cubic cadmium telluride, tantalum on the cadmium site, charge +3, atom: Cd with 4 Te at 2.80 to 3.10 Å, 4.8 Å from the defect by PBEsol ΔSCF on r2SCAN geometries (remark: such values missed their lab check, which had only other elements) -> core-level Cd 3d binding-energy shift (relative to the perfect crystal) 0.77 eV